Calculated properties

Calculations on the reaction O2* → 2 O* on Ru(0001) precovered with 1.3 dmbd per nm² (1.59 nm² cell, dmbd: 2,3-dimethylbutadiene) with harmonic transition-state theory on r2SCAN+rVV10//rev-vdW-DF2 (remark: the same calculation in rev-vdW-DF2 missed its lab check on clean surfaces' barriers) yield a log10 of the reverse rate constant in s⁻¹ at 300 °C, per site at unit coverages of -23.6.

With PBEsol on r2SCAN geometries, we obtain for cobalt diffusion via vacancies in HfN (hafnium mononitride) in #225 (on N's site, paired with a vacancy of N) (remark: not checked against measurements; activation energies built on it missed their lab check) a migration barrier in all three dimensions of 2.93 eV and a highest saddle-point energy for solute jumps, relative to the most stable solute–vacancy pair of 2.76 eV.

Calculations on WF₆ at the β-Si₃N₄(0001) surface with F and NH densities of 6.0 and 6.0 per nm² (coverage 0.67 per nm², intact) with RPBE-D3//r2SCAN+rVV10 (remark: not checked against measurements) yield an electronic adsorption energy ΔE_ads, exothermic negative of -0.34 eV.

With B2GP-PLYP-D3(BJ)//ωB97X-D3(BJ), we obtain for the gas-phase EI fragmentation Sn(O₂CH) + e⁻ → [O₂CH]⁺ (rearrangement ion) + Sn + 2e⁻ (remark: not checked against measurements; an atom's spin-orbit lowering may be too small) a 0 K thermochemical limit for the reaction of 11.63 eV.

With scalar-relativistic ωB97M-V, we obtain for an isolated pair of neutral Ag and Cd atoms (lowest electronic state found, relative to the separate atoms) (remark: not checked against measurements) a two-body interaction energy at 2.4 Å separation of -0.093 eV and a two-body interaction energy at 2.6 Å separation of -0.379 eV.

Calculations on the reaction O-H* + Ru(tmm)(CO)3 → O-Ru(CO)3(tmm·H)* (Ru(tmm)(CO)3 = tricarbonyl(trimethylenemethane)ruthenium) at a full inhibitor layer of (dimethylamino)trimethylsilane (bound by SiMe3(NMe2) + H* → SiC3H9* + C2H7N; 3.4 per nm²), less one molecule per cell, on OH-terminated amorphous InGaZnO₄ (6.9 OH nm⁻²) (1.16 nm² cell) with HSE06-D3(BJ)//r2SCAN+rVV10 (remark: not checked against measurements; from a constrained structure, not a true saddle; one patch of a glass that a learned potential made; the slab has a lower form; the true top may be higher) yield an E_TS relative to the separated reactants of 1.39 eV, a surface reaction barrier starting from the adsorbed state of 2.00 eV and a transition-state destabilization by the inhibitor (positive if raised), inhibited minus uninhibited surface at their respective best sites of 1.05 eV.

Calculations on a Zn atom (bonded to 4 O; 3.90 Å from the defect) at interstitial H (charge -1; as H on metal; nearest metals Zn at 1.6 Å, Zn at 1.7 Å, In at 2.7 Å, In at 3.4 Å and Ga at 3.6 Å) in amorphous In-Ga-Zn-O (In:Ga:Zn = 5:1:6) with HSE06 on r2SCAN geometries (remark: such values missed their lab check; a learned potential made the glass; usually not the lowest form at this charge; includes a lasting rearrangement of the glass) yield a nuclear quadrupole coupling constant C_Q of ⁶⁷Zn of -19.1 MHz.

Calculations on the gas-phase dissociative electron attachment e⁻ + 4-CF3C6H4NH2 → C6H6N (SMILES Nc1cc[c]cc1) + CF3⁻ (parent molecule: 4-(trifluoromethyl)aniline) with PBE0-D3(BJ)//ωB97X-D3(BJ) (remark: not checked against measurements) yield a 0 K thermochemical limit for the reaction of 3.19 eV.

With HSE, we obtain for chromium replacing hafnium in monoclinic hafnium dioxide in #14 (charge +1, spin 1/2, about C1 symmetry, nucleus: O with 1 Cr at 1.83 Å and 2 Hf at 2.10 to 2.12 Å, 1.83 Å from the atom with the most spin) a p-projected spin magnetization within the atom's PAW sphere of -0.026 electrons.

Calculations on SiMe3(NHSiMe3) adsorbed on Si(100)-(2×1), with one OH and one H on each dimer, and every OH on the same side of the row (coverage 0.85 per nm², intact) with r2SCAN+rVV10 yield a surface deformation energy of 0.09 eV, a deformation energy of the adsorbate of 0.06 eV, an interaction term of the adsorption energy, with adsorbate and surface in their deformed geometries of -0.99 eV and a ΔE_c,nl on adsorption (nonlocal dispersion term) of -0.44 eV.

With r2SCAN+rVV10, we obtain for one Hf atom on free-standing monolayer 1T-ZrS2 with two S vacancies, one in each face and as close as they can be (remark: this method missed its lab check; includes a lasting relaxation of the sheet; the empty opening is metastable) a transition-state energy relative to the isolated atom, for passage through the sheet of -4.15 eV, an energy of the penetration transition state referenced to bulk Hf of 2.54 eV and a transition-state energy for passing through the sheet, relative to an adatom on the pristine sheet of 1.37 eV.

Calculations on polar o-Hf₀.₅Zr₀.₅O₂ with 6.25% of the cations replaced by Gd and 1.56% of the O sites left vacant as compensation (clamped to the polar phase's (001) plane at -3% biaxial strain, in its own lowest orientation, one quasi-random Hf15Zr15Gd2O63 cell) with r2SCAN+rVV10 yield a V per cation of 33.40 Å³ and an average in-plane stress (positive = tensile, negative = compressive) of -5.0 GPa.

Calculations on P42/nmc tetragonal Hf₀.₅Zr₀.₅O₂, Nd on 18.8% of cation sites, compensating O vacancies on 4.69% of O sites (stress-free, one quasi-random Hf13Zr13Nd6O61 cell) with r2SCAN+rVV10 (remark: the tetragonal cell is distorted, and is tetragonal only on average; nearer to cubic than to tetragonal) yield a V per cation of 34.65 Å³.

With r2SCAN+rVV10//rev-vdW-DF2, we obtain for the reaction RhH(CO)3* → Rh(CO)3* + H* on Rh(111) (remark: the same calculation in rev-vdW-DF2 missed its lab check; the slab's lower magnetic state isn't used) an activation energy (E_a) relative to the adsorbed reactant state of 0.13 eV.

Calculations on AbA-BcB-CaC-AbA-BcB-CaC stacked 6-layer MoSe₂ (sites lettered from the bottom, anions in capitals) with r2SCAN+rVV10 (remark: not checked against measurements) yield a contribution of layer 5 from the bottom to the conduction band minimum of 2 % and a contribution of layer 6 from the bottom to the conduction band minimum of 0.00 %.

Calculations on wurtzite-type Ga₀.₇₅Sc₀.₂₅N with boron substituted on 2.08% of the cation sites (stress-free, one quasi-random Ga35Sc12BN48 cell) with r2SCAN+rVV10 (remark: not checked against measurements) yield a static dielectric constant perpendicular to c at fixed strain of 10.52 and an ε_zz (static, z ∥ c) at constant strain of 12.75.

With r²SCAN, we obtain for a freestanding [001]-oriented nanowire, 0.65 nm in diameter, of CuAl₂ (copper dialuminide) in #140 (11 atoms per repeat, as Al7Cu4, 300 K, current along the wire) (remark: not checked against measurements; partly reconstructed from the ideal cut) a ballistic conductance at E − E_F = -0.2 eV of 2.96 G₀, a ballistic conductance at E − E_F = -0.1 eV of 2.98 G₀, a ballistic conductance at E − E_F = +0.1 eV of 2.00 G₀ and a ballistic conductance at E − E_F = +0.2 eV of 0.948 G₀.

With r2SCAN+rVV10, we obtain for a C atom (bonded to H, O and 2 C) of intact adsorbed AlMe2(OiPr) on AlN(0001), with NH2 on three in four of the top Al atoms and NH3 on the rest (coverage 1.00 per nm²) (remark: the slab has an unscreened polarization field) a bond distance R(C–H) of 1.10 Å, a bond distance R(C–O) of 1.42 Å, a C–C bond length of 1.52 Å and a vertical offset Δz from the highest non-H atom of the pre-adsorption surface of 3.3 Å.

With RPBE//rev-vdW-DF2, we obtain for CH₃* on Al/Ni-terminated NiAl(110) (0.94 nm² cell) (remark: not checked against measurements; a forced packing, past saturation) an average binding energy per adsorbate at 11.7 per nm², with negative meaning bound of -0.64 eV.

Calculations on the gas-phase reaction CoCp(CO) + Si(NH2)4 → CoH(NHSi(NH2)3)Cp(CO) (second reactant: a molecular model of an amino group; surface modeled: silicon nitride) with ωB97M-V//ωB97X-D3(BJ) (remark: not checked against measurements) yield an activation enthalpy at 298 K relative to the separated reactants on the triplet surface of 127.6 kJ/mol.

Calculations on the reaction [C4H7O2]* + MoO2Cl2 → Cl* + [C4H7O2]MoO2Cl at a full inhibitor layer of butanoic acid (bound by nPrCOOH + OH* → C4H7O2* + H2O; 3.4 per nm²), less one molecule per cell, on OH-terminated amorphous SiO₂ (4.1 OH nm⁻²) (1.45 nm² cell) with ωB97M-V//r2SCAN+rVV10 (remark: not checked against measurements; from a constrained structure, not a true saddle; one patch of a glass that a learned potential made; the slab has a lower form) yield an E_TS relative to the separated reactants of 0.76 eV and a surface reaction barrier starting from the adsorbed state of 1.55 eV.

Calculations on XeF₂/Si₀.₅Ge₀.₅(100)-p(2×2), bare surface, buckled dimers (coverage 0.82 per nm², reacted: split into Xe (unbound) and 2 × F (on Si), 2 Xe-F bonds opened) with r2SCAN+rVV10 (remark: this method missed its lab check; one random arrangement of the alloy) yield an adsorption energy with surface reaction, referenced to the gas-phase molecule (exothermic negative) of -8.05 eV.

Calculations on one Ne atom in hydrogenated amorphous carbon (a-C:H, 36 at.% H, C₉₆H₅₄ cell) (at one cell's lowest site, centred 2.38 Å from the nearest atom of the undisturbed glass, closest contact Ne to H 2.43 Å) with PBE0-D3(BJ) on r2SCAN+rVV10 geometries (remark: not checked against measurements; the glass is a bond-switching model) yield an E_sol (vs. free gas, < 0 if bound) of 0.04 eV.

Calculations on an In atom (bonded to 5 O; 1.80 Å from the defect) at an O vacancy (charge +2; the missing O was bonded to 2 In and 2 Zn; nearest metals In at 1.8 Å, Zn at 2.2 Å, Zn at 2.5 Å, In at 2.9 Å and Zn at 3.2 Å) in a-InZnO (In:Zn = 1:5) with r²SCAN (remark: not checked against measurements; a learned potential made the glass; without the cell's charged background, about 0.2 eV higher per unit of positive charge; with the core hole its sign may differ) yield an In 1s binding energy shift without final-state effects, relative to the In average in the defect-free film of 0.32 eV and an initial-state In 1s core-level binding energy shift relative to the same atom in the defect-free structure of 0.88 eV.